DFT results

According to r2SCAN+rVV10, orthorhombic Sr2PdO3(001) with a NaCl-type NaI(110) overlayer has a work of separation per unit area of 0.358 J/m^2, a minimum interfacial distance of 2.32 Å and an interface dipole of 1.13 eV. According to r2SCAN+rVV10, hexagonal La(0001) with a cubic LaH2(111) overlayer has a work of separation per unit area of 1.34 J/m^2, a minimum interfacial distance of 2.39 Å and a work function of LaH2 minus that of La of -0.635 eV. According to r2SCAN+rVV10 with HSE06 band edges, the cubic K2Se(111)/cubic ErAuSn(110) heterojunction (remark: 4f levels left out) has a hole barrier from K2Se into ErAuSn of -2.65 eV and an electron barrier from ErAuSn into K2Se of 0.288 eV. According to r2SCAN+rVV10 with HSE06 band edges, rhombohedral RbLaSe2(10-14) covered by rutile-type RuO2(100) (remark: this method failed a lab check: a barrier's change between two metals on one substrate) has a Schottky barrier to the conduction band of 2.21 eV and a Schottky barrier to the valence band of 0.664 eV. According to r²SCAN, the Ag host with Pb solute at T = 550 K has a free energy of solute segregation to grain boundaries of -0.312 eV, a minimum segregation energy of -0.535 eV and a misfit volume ΔV of 10.4 Å^3. At the r2SCAN+rVV10 with HSE06 band edges level, the cubic TiPtSn(110)/monoclinic Cu2GeS3(010) heterojunction shows a hole barrier from TiPtSn into Cu2GeS3 of 0.427 eV and an electron barrier from Cu2GeS3 into TiPtSn of 0.403 eV. At the r2SCAN+rVV10 with HSE06 band edges level, the tetragonal CdGeAs2(110)/m-LaVO4(010) heterojunction, lattice match 2 shows a hole barrier from CdGeAs2 into LaVO4 of 3.99 eV and an electron barrier from LaVO4 into CdGeAs2 of -0.677 eV. According to r2SCAN+rVV10, HfO2(010) (Pbca) with a t-ZrO2(001) overlayer has a work of separation per unit area of 3.76 J/m^2, a minimum interfacial distance of 2.00 Å and an interface dipole of -0.00308 eV. At the r²SCAN level, the interface between Pt2Si and AlSb(110) shows an interfacial energy of 0.193 J/m^2. According to HSE06 + SOC, the junction between InGaSb (In fraction 0.4375) and AlGaSb (Al fraction 0.875) grown on In0.5625Al0.4375Sb(001) has an electron barrier from In0.4375Ga0.5625Sb into Al0.875Ga0.125Sb of 0.630 eV, a hole barrier from In0.4375Ga0.5625Sb into Al0.875Ga0.125Sb of 0.310 eV, a theoretical energy gap of In0.4375Ga0.5625Sb of 0.0959 eV and a theoretical energy gap of Al0.875Ga0.125Sb of 1.04 eV. According to r2SCAN+rVV10, monoclinic Li3TaO4(010) with a B1 NdS(100) overlayer has a minimum interfacial distance of 2.55 Å and an interface dipole of 0.282 eV. According to r2SCAN+rVV10 with HSE06 band edges, R-3m PtCoO2(0001) on Cmc21 Si2N2O(100) (remark: this method failed a lab check: a barrier's change between two metals on one substrate) has a Schottky barrier to the conduction band of 4.44 eV and a Schottky barrier to the valence band of 2.21 eV. According to r2SCAN+rVV10, cubic Cu3VS4(100) with a tetragonal CsAuCl3(001) overlayer has a minimum interfacial distance of 2.19 Å. According to r2SCAN+rVV10, cubic SrSe(100) with a SiC(110) (F-43m) overlayer, lattice match 2 has a work of separation per unit area of 1.40 J/m^2, a minimum interfacial distance of 2.57 Å and an interface dipole of 2.19 eV. According to r2SCAN with HSE06 band edges, In on InGaAs2(001) (remark: this method failed a lab check: a barrier's change between two contacts on one III–V crystal; this method failed a lab check: a barrier's change between two nitrides or other such compounds on Si or Ge) has a Schottky barrier to the conduction band of 0.0947 eV and a Schottky barrier to the valence band of 0.424 eV. At the r2SCAN+rVV10 level, orthorhombic SrCaSn(100) with a hexagonal Ti2InN(0001) overlayer (remark: this method failed a lab check: work of separation) shows a work of separation per unit area of 1.06 J/m^2.